First-principles data

Calculations on gaseous SiF2 (name: silicon difluoride) with binary-encounter-Bethe (BEB) theory on G0W0 levels//ωB97X-D3(BJ) (remark: not checked against measurements) yield a total ionization cross section at an incident electron energy of 100 eV of 5.04 Å², a total ionization cross section at an incident electron energy of 200 eV of 4.38 Å², a total ionization cross section at an incident electron energy of 500 eV of 2.79 Å² and a total ionization cross section at an incident electron energy of 1000 eV of 1.75 Å².
With HSE06, we obtain for a substitutional P impurity at the Si site (P_Si) in zircon (ZrSiO4) (charge -2, spin 1/2, about C1 symmetry, nucleus: O with 1 P at 1.66 Å and 2 Zr at 2.10 to 2.22 Å, 1.66 Å from the atom with the most spin) (remark: this charge is never the stable one) a ¹⁷O principal hyperfine coupling constant (smallest in magnitude) of -40.3 MHz, a ¹⁷O principal hyperfine coupling constant (middle by magnitude) of -41.5 MHz, a largest-magnitude principal value of the ¹⁷O hyperfine tensor of -86.1 MHz and a core contribution to the ¹⁷O Fermi contact term of 10.9 MHz.
With DD-PBE0 on HSE06 geometries, we obtain for Y on Zr's site next to a vacancy of O in monoclinic ZrO2 (space group P21/c) (charge 0, spin 1/2, on the O site with 3 Zr at a mean 2.09 Å, about C1 symmetry, nucleus: O with 3 Zr at 2.05 to 2.20 Å, 3.77 Å from the atom with the most spin) a ¹⁷O isotropic hyperfine coupling constant of -5.33 MHz, an anisotropic part b of the ¹⁷O hyperfine interaction (A∥ = a_iso + 2b) of -1.41 MHz, a ¹⁷O C_Q of 1.00 MHz and an atomic spin population (Voronoi partitioning) of 0.035 electrons.
With PBEsol, we obtain for a 3-atom Re cluster on bare tetragonal W2N(001), of the β-Mo2N type (lowest form found, including any reaction with the surface) (remark: the same calculation in r2SCAN+rVV10 missed its lab check; it reacts with the surface, and a lower structure may well be missing; the surface is metastable, as it has a lower form) a −E_form per atom of the adsorbed cluster, relative to isolated adatoms (positive = stable) of 0.35 eV, an E_form per atom (vs. bulk metal) of 0.64 eV and a mean adsorption energy per atom relative to free atoms (positive = exothermic) of 8.15 eV.
Calculations on the reaction Al(CH3)3* → Al(CH3)2* + CH3* on Al-terminated Al3Ta(110) precovered with 17.9 Ta per nm² (1.4 nm² cell) with rev-vdW-DF2 (remark: this method puts whole depositions too far uphill; an adsorbed state may be short-lived; it may split as it lands) yield a reaction energy relative to isolated adsorbed species, without coadsorbate interactions of -0.87 eV.
Calculations on the Mg–Si complex (Mg_Ga–Si_Ga) in β-gallium sesquioxide (charge +1, spin 1/2, on the Ga site with 4 O at a mean 1.84 Å and the Ga site with 6 O at a mean 2.00 Å, about C1 symmetry, nucleus: Ga with 4 O at 1.82 to 1.86 Å, 3.27 Å from the atom with the most spin) with HSE06 (remark: the isotropic part lacks core polarization) yield a ⁶⁹Ga principal hyperfine coupling constant (smallest in magnitude) of -3.70 MHz, a ⁶⁹Ga A-tensor eigenvalue of intermediate magnitude of -4.72 MHz and a principal value of A(⁶⁹Ga) with the greatest magnitude of -5.03 MHz.
Calculations on model 2 of the a-HfO2/a-SiO2 interface with a nearby oxygen vacancy (5.3 Å into the amorphous SiO2 from interface 1, total charge 0, reaction: Si-Si + H2O → Si-OH + H-Si) with HISS (remark: one path at one site in one model; not checked against measurements) yield a formation energy of the initial state from the neutral site and gas-phase H2O of -0.13 eV, an energy of the transition state with respect to the neutral site plus free H2O of 1.01 eV and an energy of the final state with respect to the neutral site plus free H2O of -2.00 eV.
With HSE06, we obtain for a Ga vacancy with added 3 H near the interface of pseudomorphic Al0.25Ga0.75N on GaN(0001) (4.2 Å into the Al0.25Ga0.75N from interface 1, the Ga face, (0001), of GaN against Al0.25Ga0.75N) (remark: one site in one model; this method missed its lab check) a thermodynamic charge transition level ε(+1/0) referenced to the GaN valence band maximum of 0.50 eV.
Calculations on CH3CH2CH2CH* → CH3CH2CH2C* + H* on Al/Cu-terminated θ-CuAl2(101) with harmonic transition-state theory on r2SCAN+rVV10//rev-vdW-DF2 (remark: the same calculation in rev-vdW-DF2 missed its lab check on barriers) yield a log₁₀ of the forward rate constant k_f (s⁻¹) at 200 °C of 2.5, a log₁₀ of the forward rate constant k_f (s⁻¹) at 300 °C of 4.3, a log₁₀ of the forward rate constant k_f (s⁻¹) at 400 °C of 5.6 and a common logarithm of the rate constant of the back reaction in s⁻¹ per site, at 300 °C and unit coverages of 6.4.
Calculations on an O atom (of a hydroxyl; neighbours In at 2.19 Å (which has 6 O), In at 2.20 Å (6 O), In at 2.32 Å (5 O); H at 1.005 Å; 1.01 Å from the defect) at interstitial H (charge +1; as a hydroxyl; nearest metals Ga at 2.6 Å, Zn at 2.6 Å, In at 2.7 Å, In at 2.7 Å and In at 2.7 Å) in amorphous oxide with a metal composition of In:Ga:Zn = 2:3:1 (1 eV line broadening, absolute energy scale set by the measured peak of ZnO) with r2SCAN with a full core hole (remark: not checked against measurements; a learned potential made the glass; the structure isn't a minimum in HSE06; includes a lasting rearrangement of the glass) yield a X-ray absorption cross-section σ at O K-edge peak 1 of 3 of 0.67 Mb, an O K-edge XANES peak height (absolute cross section, 2nd of 3 peaks) of 1.45 Mb and a peak absorption cross section σ_peak at the oxygen K edge (3rd peak out of 3) of 0.37 Mb.
Calculations on the gas-phase protolysis RhF6 + H2O2 → Rh(OOH)F5 + HF with ωB97X-D3(BJ) yield a S(TS) − ΣS(separated reactants) at 298 K and 1 bar, quartet path of -117.0 J/(mol K) and a change in zero-point energy from the separated reactants to the quartet-path transition state of -2.6 kJ/mol.
With B3LYP-D4/C-PCM with no outer waters, we obtain for aqueous [Ge(C3H4O3)(OH)4]²⁻ (octahedral, singlet, ligand bound by 1 alcohol O and 1 carboxyl O; ligand, in any protonation state: L-lactate) a d(O–H) of the most positively charged hydrogen of 0.968 angstrom, an E_ZPE of 329.1 kJ/mol and a number of atoms coordinated to Ge of 6.
With transition-state theory on HSE06-D3(BJ)//r2SCAN+rVV10, we obtain for the etch step (*Si)2(*SiH)Si(NH2) + HCl(g) → (*Si)2SiCl(NH2) + *SiH2 (HCl breaking the Si-Si dimer bond) on (100)-oriented silicon (2×1 surface, 1 NH2 + 1 H on each dimer, all NH2 on one side of the dimer row) (1.18 nm² surface cell) (remark: r2SCAN+rVV10 missed its lab check on barriers; a higher saddle may lie on the way; a proton is already shared or passed in the adsorbed state) a log10(k/s⁻¹) for barrier crossing from the adsorbed state at 25 °C of -11.3, a log10(k/s⁻¹) for barrier crossing from the adsorbed state at 250 °C of -0.6 and a log10(k/s⁻¹) for barrier crossing from the adsorbed state at 600 °C of 5.2.
With rev-vdW-DF2//r2SCAN+rVV10, we obtain for the reaction Cl(g) → Cl(surface) on Cl-covered In0.5Ga0.5As(110) at a coverage of 8.2 Cl atoms/nm², starting from the clean surface (1.46 nm² surface cell) (remark: r2SCAN+rVV10 missed its lab check on metals; a rebuilt layer, which a real surface needn't reach; the alloy is an ordered stand-in) a ΔE_r averaged over coverage from 0 to this value of -3.07 eV.
Calculations on the intermediate in the aqueous cleavage of the Ga-N bond of Ga(OH)F(H2O)-NHGa(OH)2(H2O) (a cluster model of GaN) by F⁻ (3 further explicit waters, etchant at 1 mol/L, a path on which the metal first binds the new group; at this point: with the bond whole and a new group other than water on the metal) with ωB97M-V/SMD//B3LYP-D4 yield a Ga-N WBO (bond to leaving group) of 0.55, a central Ga atomic charge (IAO) of 1.44 e and a leaving N atom charge (IAO) of -0.96 e.
With PBE0-D3(BJ)//ωB97X-D3(BJ), we obtain for the product complex of the gas-phase protolysis Hf(CH3O)3I + HI → Hf(CH3O)2I2 + CH3OH (singlet) (remark: not checked against measurements) a relative enthalpy ΔH at 298 K (isolated reactants taken as zero) of -84.8 kJ/mol.
With r2SCAN, we obtain for a Ga atom (bonded to 4 O; to 5 O without the defect; 3.72 Å from the defect) at an O vacancy with one H 3.0 Å away (charge -1; as H on metal; the missing O was bonded to 3 Ga; the metals nearest to the vacant site are Ga at 1.4 Å, Ga at 1.7 Å, Ga at 2.2 Å, Ga at 3.5 Å and Ga at 3.5 Å) in amorphous indium gallium oxide with an atomic In:Ga ratio of 1:5 (remark: such values missed their lab check; a learned potential made the glass; metals trap two of the electrons, and in HSE06 such forms are almost never as stable as charge +1; includes a lasting rearrangement of the glass) a nuclear quadrupole coupling constant C_Q of ⁷¹Ga of 26.4 MHz and a quadrupole asymmetry parameter η of 0.36.
With RPBE, we obtain for a Si dangling bond (backed by three Si, a centre of the Pb family) near the interface of HfO2/SiO2 bilayer on Si(110) (0.8 Å into the Si from interface 4, the lower (110) face of Si against SiO2, total charge 0, reaction: Si• + H2 → Si-H + H) (remark: one path at one site in one model; the released atom ends up bonded, not free; the same calculation in HSE06 missed its lab check) an E_a (forward) of 0.49 eV, a reverse reaction barrier of 0.49 eV and a reaction energy (negative = exothermic) of 0.00 eV.
Calculations on the reaction HF(g) → HF(surface, split or whole) on α-quartz SiO2(0001) with 9.7 F per nm², after adsorption of 5.6 HF per nm² (1.44 nm² surface cell) with HSE06//r2SCAN+rVV10 (remark: not checked against measurements; a rebuilt layer, which a real surface needn't reach) yield a ΔE_r averaged over coverage from 0 to this value of -0.47 eV and a mean reaction energy between 4.2 nm⁻² and this coverage of -0.50 eV.
With one-shot HSE06 on r2SCAN+rVV10 orbitals and geometries, we obtain for an m-Hf0.5Zr0.5O2 (111) slab in vacuum (P21/c, 6 cation layers) (alternating Hf/Zr cation planes, unpassivated, 2 La_Hf + 1 V_O per 49 Å² surface cell, dopants in the subsurface (second) cation layer) (remark: not checked against measurements; the k-mesh can miss a band edge) an ionisation energy I for the face near the dopant sites of 7.18 eV, an ionisation energy of the far face of 7.92 eV, a χ (dopant-side surface) of 2.03 eV, an electron affinity E_ea of the film face away from the dopants of 2.78 eV and a calculated E_g (counting any surface states) of 5.14 eV.
Calculations on InN (space group P63mc) with 1.39% C occupancy of the In sites (4.5×10²⁰ C atoms per cm³) (periodic array of neutral dopants, undoped r2SCAN lattice, site symmetry m, no SOC) with r2SCAN (remark: not checked against measurements) yield a ΔE_VBM (doped minus undoped, host cores aligned) of -0.032 eV, an unfolded weight at the valence band edge E_v of 83 % and a fraction of the valence band edge state on carbon of 0.0 %.
With HSE06 on r2SCAN geometries, we obtain for an O atom (bonded to 3 Ga; 3.28 Å from the defect) at an O vacancy (charge +2; the missing O was bonded to 2 Ga and 1 Zn; nearest metals Zn at 1.5 Å, Ga at 2.1 Å, Ga at 2.9 Å, Zn at 3.1 Å and Ga at 3.3 Å) in amorphous Ga-Zn oxide (Ga:Zn = 1:1) (remark: such values missed their lab check; a learned potential made the glass; includes a lasting rearrangement of the glass) a ¹⁷O quadrupolar coupling constant C_Q of 5.75 MHz.
Calculations on a shorted capacitor of wurtzite Al0.67Sc0.33N (0001) between Ru(0001) electrodes (8 cation planes thick, ordered alloy with zigzag chains of the rarer cation, hcp Ru strained to fit the film, abrupt single-domain model, with 1/3 N removed for each outermost cation at its top interface, at the top electrode) with r2SCAN+rVV10 (remark: this method missed its lab check; includes any change in the interface's bonding) yield a ΔΦ_B for electrons (P away from electrode − P toward electrode) of 0.48 eV and an effective charge-screening length l_eff of 0.020 angstrom.
With TASK on r2SCAN geometries, we obtain for BP:O (F-43m, N_O = 6.7×10²⁰ cm⁻³, 1.56% of P sites) (ordered doping, neutral 3m-symmetry centers, lattice parameters constrained to undoped r2SCAN values, excluding spin-orbit coupling) (remark: not checked against measurements; one dopant per cell can't show mixed charge states) a ratio of free-carrier concentration in the host bands to dopant concentration of 0.00.
Calculations on the aqueous cleavage of the Si-N bond of Si(NH2)2(OH)-NHSiH3 (a cluster model of silicon nitride) by water (6 further explicit waters, in pure water, associative path) with PBE0-D3(BJ)/SMD//B3LYP-D4 (remark: this method missed its lab check) yield a complexation free energy at 25 °C (reactant complex minus separated reactants) of 2.5 kJ/mol, a relative Gibbs energy of intermediate 1 (adduct, 25 °C, separated reactants = 0) of 39.7 kJ/mol, a ΔG of the second intermediate vs. separated reactants (adduct, 25 °C) of 36.8 kJ/mol, a free energy of adduct intermediate IM3 with respect to the isolated reactants at 25 °C of -13.2 kJ/mol, a Gibbs free energy of the fourth transition state (H transfer) relative to the separated reactants at 25 °C of 17.9 kJ/mol and a G(INT4, adduct) − G(separated reactants) at 25 °C of 15.0 kJ/mol.
With r2SCAN+rVV10, we obtain for AlEt3 adsorbed on fluorinated rutile TiO2(110), with 5.2 terminal F and 5.2 bridging F per nm² (coverage 0.87 per nm², intact) (remark: the gap nearly closes, so it's sensitive to the cell and method; the surface is metastable, as it has a lower form; at best metastable, as a reacted form is lower in r2SCAN+rVV10) an adsorbate charge state from Bader charge analysis (net charge, electron gain negative) of 0.49 e, an E_vac(after adsorption) − E_vac(before adsorption) of -1.35 eV and an absolute Hirshfeld spin moment of the adsorbate of 0.46 μ_B.
Calculations on a recoiling Si atom in Si2N2O (disilicon dinitride oxide) (sinoite structure with axes ordered c < b < a, struck atom with 3 N and 1 O neighbours, 200-atom supercell at 0 K, kicked along [0.4 -1 0.14], 32° from pointing at a bonded neighbour, on a path that misses the Si atom 3.0 Å ahead by 0.5 Å) with r2SCAN molecular dynamics yield a peak kinetic energy of any non-PKA atom (11.9 eV recoil) of 2.8 eV, a peak kinetic energy of any non-PKA atom (17.2 eV recoil) of 4.1 eV, a peak kinetic energy of any non-PKA atom (20.6 eV recoil) of 4.8 eV, a peak kinetic energy of any non-PKA atom (24.8 eV recoil) of 5.8 eV, a peak kinetic energy of any non-PKA atom (29.7 eV recoil) of 6.8 eV and a peak kinetic energy of any non-PKA atom (35.7 eV recoil) of 7.9 eV.
Calculations on the gas-phase reaction between SiH2Cl2 and atomic F yielding SiHCl2 and HF by abstraction with r2SCAN-D4//ωB97X-D3(BJ) yield an enthalpy change of the reaction at 298 K of -191.1 kJ/mol.
With r2SCAN, we obtain for a Mo interstitial (Mo_i) in α-aluminum(III) oxide (space group #167) (net magnetization 3 μB (q = +3), 2 μB (q = +2)) (remark: the same atoms are lower as another defect; this method missed its lab check) a transition level ε(+3/+2) measured from the VBM of 2.15 eV and a transition level ε(+3/+2) measured down from the CBM of 5.00 eV.
With rev-vdW-DF2, we obtain for an ordered monolayer of the carboxylic acid C7H5F9O2 (R-COOH → RCOO* + ½ H2, R = 1H,1H,2H,2H-perfluorohexyl) on bare (0001)-oriented cobalt surface (Γ = 3.17 molecules nm⁻², 1/cell) (remark: this kind of calculation missed its lab check; such changes were mostly too negative) a change in work function after coating (Δφ) of -0.25 eV.
With LAK on r2SCAN geometries, we obtain for an O atom (bonded to 2 Ga and 1 Zn at 1.84 to 1.97 Å) in amorphous gallium zinc oxide with an atomic Ga:Zn ratio of 2:1 (no defects, quench #8) (remark: such values missed their lab check; a learned potential made the glass) a ¹⁷O quadrupolar coupling constant C_Q of 4.87 MHz.
With r2SCAN+rVV10//rev-vdW-DF2, we obtain for the reaction Mo(C6H6)* → Mo* + C6H6* on Mo(321) precovered with 16.2 O per nm² (1.11 nm² cell) (remark: the same calculation in rev-vdW-DF2 missed its lab check on clean surfaces' barriers; an adsorbed state may be short-lived; the surface itself rearranges; the layer rearranges into a higher form than its reference, and a lower one may exist; a lower path may have been missed; only an estimate, as no saddle converged; the top lies below the separated reactants or products) an E_TS − E_IS, with the adsorbed reactant as initial state of 2.04 eV.